Simulation summary

[TASK] an O vacancy near the interface of amorphous Al2O3 on amorphous SiO2, 4.4 Å into the amorphous Al2O3 from interface 1, at a site bonded to 3 Al (remark: one site in one model; a metastable level in HSE06; the glass itself may hold the carrier; the same calculation in HSE06 missed its lab check): defect level (0/-1) above EV of a-Al2O3 = 5.16 eV